Calculated properties

Ru-Al compound RuAl (space group No. 221), pair of substitutional titanium (replacing aluminum) and interstitial oxygen atoms, CsCl-structured host, 108-site supercell, separation 3.43 Å, disjoint first-neighbour shells, local environment of O: 2 Al, 2 Ru
functional: DFT-r2SCAN
nearest O–Al separation: 1.81 Å